Computed values

When lithium barium lutetium sulfide (LiBaLuS3) (C2/m, No. 12) is calculated with r2SCAN, the D_calc is 4.89 g/cm3, the formation energy ΔE_cp relative to the most competing phases is 23 meV atom⁻¹ and the crystal binding energy relative to isolated atoms is 5.00 eV atom⁻¹.
We ran r2SCAN on NbPd intermetallic (P4/mmm, No. 123) and found that its D_calc is 10.28 g/cm3, its crystal binding energy relative to isolated atoms is 5.57 eV atom⁻¹ and its DOS at the Fermi level is 0.792 per eV per atom.
We ran vdW-DF3-opt2 on 1T-tantalum diselenide and found that its D_calc is 8.69 g/cm3, its formation energy ΔE_cp relative to the most competing phases is 20 meV atom⁻¹ and its DOS at the Fermi level is 0.52 per eV per atom. Measurements on it find a density of 8.569 g/cm³ (1T).
When strontium nickel silicide (SrNi4Si) (P-6m2, No. 187) is calculated with r2SCAN, the D_calc is 6.76 g/cm3, the crystal binding energy relative to isolated atoms is 4.43 eV atom⁻¹ and the DOS at the Fermi level is 0.587 per eV per atom.
We ran r2SCAN on scandium titanium nickel silicide (ScTiNi2Si2) (P2_1/m, No. 11) and found that its D_calc is 5.33 g/cm3, its formation energy ΔE_cp relative to the most competing phases is 39 meV atom⁻¹, its crystal binding energy relative to isolated atoms is 5.41 eV atom⁻¹ and its DOS at the Fermi level is 0.78 per eV per atom.
When (H3O)ReO4 (P41) is calculated with r²SCAN+rVV10, the D_calc is 4.48 g/cm3, the formation energy ΔE_cp relative to the most competing phases is -2 meV atom⁻¹ and the crystal binding energy relative to isolated atoms is 4.63 eV atom⁻¹.
When potassium lithium platinum sulfide (KLiPtS3) (Cmcm, No. 63) is calculated with r2SCAN, the D_calc is 4.70 g/cm3 and the crystal binding energy relative to isolated atoms is 3.70 eV atom⁻¹.
We ran PBEsol on cesium yttrium actinium sulfide (Cs2YAcS4) (P2/m, No. 10) and found that its D_calc is 4.77 g/cm3.
We ran r2SCAN on LiTh2AlSi2 (Imm2) and found that its D_calc is 7.12 g/cm3, its formation energy ΔE_cp relative to the most competing phases is -20 meV atom⁻¹, its crystal binding energy relative to isolated atoms is 5.01 eV atom⁻¹ and its DOS at the Fermi level is 0.13 per eV per atom.
We ran r²SCAN+rVV10 on tantalum vanadium telluride (TaVTe) (P4/nmm, No. 129) (ISPIN = 1) and found that its D_calc is 9.92 g/cm3, its crystal binding energy relative to isolated atoms is 5.41 eV atom⁻¹ and its DOS at the Fermi level is 0.738 per eV per atom.
We ran r2SCAN on Li2ZrN2 (P-3m1) and found that its D_calc is 4.38 g/cm3, its formation energy ΔE_cp relative to the most competing phases is -114 meV atom⁻¹ and its crystal binding energy relative to isolated atoms is 5.00 eV atom⁻¹.
We ran r2SCAN on calcium magnesium nickel nitride (Ca2MgNi3N3) (P-62m, No. 189) and found that its D_calc is 3.67 g/cm3, its formation energy ΔE_cp relative to the most competing phases is 148 meV atom⁻¹, its crystal binding energy relative to isolated atoms is 4.33 eV atom⁻¹ and its DOS at the Fermi level is 0.42 per eV per atom.
When Ge2N3H (Cmc2_1, No. 36) is calculated with r²SCAN+rVV10, the D_calc is 4.58 g/cm3 and the crystal binding energy relative to isolated atoms is 4.40 eV atom⁻¹.
When yttrium selenide (Y6Se5) (C2/m, No. 12) is calculated with PBEsol, the D_calc is 5.75 g/cm3 and the DOS at the Fermi level is 0.48 per eV per atom.
When sodium lithium vanadium oxide (Na2LiVO4) (I-4, No. 82) is calculated with r2SCAN, the D_calc is 2.70 g/cm3 and the crystal binding energy relative to isolated atoms is 4.87 eV atom⁻¹.
When PdZrSe2S2 (R-3m, No. 166) (ISPIN = 1) is calculated with r²SCAN+rVV10, the D_calc is 5.14 g/cm3 and the crystal binding energy relative to isolated atoms is 4.70 eV atom⁻¹.
We ran r2SCAN on half-Heusler ScPdSb and found that its D_calc is 7.11 g/cm3, its formation energy ΔE_cp relative to the most competing phases is -202 meV atom⁻¹ and its crystal binding energy relative to isolated atoms is 4.70 eV atom⁻¹.
We ran vdW-DF3-opt2 on bismuth arsenide (BiAs) (R3m, No. 160) and found that its D_calc is 8.39 g/cm3, its formation energy ΔE_cp relative to the most competing phases is -34 meV atom⁻¹ and its DOS at the Fermi level is 0.03 per eV per atom.
We ran r²SCAN+rVV10 on ordered In0.5Ga0.5Se (R3m, No. 160) and found that its D_calc is 5.30 g/cm3, its formation energy ΔE_cp relative to the most competing phases is 28 meV atom⁻¹ and its crystal binding energy relative to isolated atoms is 3.41 eV atom⁻¹.
When Ca7Mg5Te4O24 (P2, No. 3) is calculated with r2SCAN, the D_calc is 4.66 g/cm3, the formation energy ΔE_cp relative to the most competing phases is 26 meV atom⁻¹ and the crystal binding energy relative to isolated atoms is 5.01 eV atom⁻¹.
We ran r2SCAN on Ac3Ir (P-3m1) and found that its D_calc is 8.88 g/cm3, its crystal binding energy relative to isolated atoms is 4.86 eV atom⁻¹ and its DOS at the Fermi level is 0.931 per eV per atom.
When CdInPSe4 (I-4, No. 82) is calculated with r²SCAN+rVV10, the D_calc is 5.16 g/cm3 and the crystal binding energy relative to isolated atoms is 2.95 eV atom⁻¹.
We ran r2SCAN on CaPdCd intermetallic (Pnma, No. 62) and found that its D_calc is 6.42 g/cm3, its formation energy ΔE_cp relative to the most competing phases is -13 meV atom⁻¹, its crystal binding energy relative to isolated atoms is 3.05 eV atom⁻¹ and its DOS at the Fermi level is 0.40 per eV per atom.
When lithium nickel hydride (LiNiH) (P4/mmm, No. 123) is calculated with r2SCAN, the D_calc is 4.56 g/cm3, the crystal binding energy relative to isolated atoms is 2.94 eV atom⁻¹ and the DOS at the Fermi level is 0.333 per eV per atom.